We ran PBE on Sc3LaO6 (R3) and found that its E_form is -3.5 eV per atom.

When HfMo2N3 (Immm) is calculated with SevenNet-0 (machine-learned potential), the E_form is -0.8 eV per atom.